Simulation summary

According to PBEsol, ZrTa3C4 [Pm-3m] (remark: doubtful) has a D(E) averaged from about 0.4 eV below to about 0.4 eV above E$_{F}$ of 0.318 states/eV per atom. At the AM05+U level, Nb1 O4 V1 [Pmn2$_{1}$] shows a D(E) averaged from about 0.4 eV below to about 0.4 eV above E$_{F}$ of 0.321 states/eV per atom, a spin polarization near E$_{F}$ of 59.40 % and a largest on-site spin moment of 1.700 μB. At the optB88-vdW level, P substituting for S (4-fold site) in AgTaS3 [Cmcm] (8.33% P) shows a D(E) averaged from about 0.4 eV below to about 0.4 eV above E$_{F}$ of 0.182 states/eV per atom. According to PBE, a nanosheet of P1 Te2 Ti1 Zr1 has a D(E) averaged from about 0.4 eV below to about 0.4 eV above E$_{F}$ of 0.441 states/eV per atom. According to LDA, the Au$_{\mathrm{Fe}}$ defect in a sheet of Fe1 S1 (x_Au = 12.5%) has a D(E) averaged from about 0.4 eV below to about 0.4 eV above E$_{F}$ of 0.471 states/eV per atom. According to LDA, C2 In1 Sc6 Sn1 [Fm-3m] (remark: doubtful) has a D(E) averaged from about 0.4 eV below to about 0.4 eV above E$_{F}$ of 0.336 states/eV per atom. According to PBE, Mo2 N5 Ta1 W2 [P-6m2] has a D(E) averaged from about 0.4 eV below to about 0.4 eV above E$_{F}$ of 0.501 states/eV per atom. According to WC, N4 Nb3 Ta1 [P-6m2] has a D(E) averaged from about 0.4 eV below to about 0.4 eV above E$_{F}$ of 0.201 states/eV per atom. At the PBE level, the neutral V$_{\mathrm{Ag}}$ defect (site 1 of 3) in Ag3 Sb1 [Pmm2] (32 atoms per supercell) shows a D(E) averaged from about 0.4 eV below to about 0.4 eV above E$_{F}$ of 0.318 states/eV per atom. According to LDA, Cr1 Mo2 N6 Ta3 [P3m1] has a D(E) averaged from about 0.4 eV below to about 0.4 eV above E$_{F}$ of 0.436 states/eV per atom. According to optB88-vdW, TiTaGe2Si2 [C2] has a D(E) averaged from about 0.4 eV below to about 0.4 eV above E$_{F}$ of 0.333 states/eV per atom. According to PBE, Al substituting for Si (site 3 of 5) in Si5C2Ge3 [Cm] (1 in 15) has a D(E) averaged from about 0.4 eV below to about 0.4 eV above E$_{F}$ of 0.159 states/eV per atom. According to r2SCAN+D3(BJ), MoTe2 [P21/m] has a D(E) averaged from about 0.4 eV below to about 0.4 eV above E$_{F}$ of 0.310 states/eV per atom. According to r2SCAN, the Nb$_{\mathrm{Ta}}$ defect in Co4 Mo1 Ta1 [F-43m] (1-in-4 replacement) has a D(E) averaged from about 0.4 eV below to about 0.4 eV above E$_{F}$ of 1.545 states/eV per atom. At the optB88-vdW level, Nb5 Se4 [I4/m] shows a D(E) averaged from about 0.4 eV below to about 0.4 eV above E$_{F}$ of 0.537 states/eV per atom. At the PBEsol level, TiZrCN [R3m] shows a D(E) averaged from about 0.4 eV below to about 0.4 eV above E$_{F}$ of 0.292 states/eV per atom. At the PBEsol level, a neutral C-on-Sn antisite in Nb2CSn MAX phase [P63/mmc] (32-atom cell) shows a D(E) averaged from about 0.4 eV below to about 0.4 eV above E$_{F}$ of 0.469 states/eV per atom. According to revTPSS, Nb1 S8 Sn1 W2 [P-6m2] has a D(E) averaged from about 0.4 eV below to about 0.4 eV above E$_{F}$ of 0.234 states/eV per atom. At the r2SCAN level, Co1 Mn2 Ni1 P2 [P2$_{1}$/m] shows a D(E) averaged from about 0.4 eV below to about 0.4 eV above E$_{F}$ of 0.459 states/eV per atom, a spin polarization near E$_{F}$ of -25.71 % and a largest on-site spin moment of 2.908 μB. According to TPSS, the O$_{\mathrm{N}}$ defect (next to 4 Ta and 2 W) in N2 Ta1 W1 [Pmm2] (x_O = 25%) has a D(E) averaged from about 0.4 eV below to about 0.4 eV above E$_{F}$ of 0.524 states/eV per atom. According to revPBE+D3(BJ), Al1 Mg6 Sn1 [P-6m2] has a D(E) averaged from about 0.4 eV below to about 0.4 eV above E$_{F}$ of 0.390 states/eV per atom. According to LDA, Mo1 Nb1 Si6 Ta1 [P2] has a D(E) averaged from about 0.4 eV below to about 0.4 eV above E$_{F}$ of 0.319 states/eV per atom. At the WC level, HfTi2N3 [P2/m] shows a D(E) averaged from about 0.4 eV below to about 0.4 eV above E$_{F}$ of 0.415 states/eV per atom. According to WC, Sn4 Ti1 W1 [Fdd2] has a D(E) averaged from about 0.4 eV below to about 0.4 eV above E$_{F}$ of 0.574 states/eV per atom.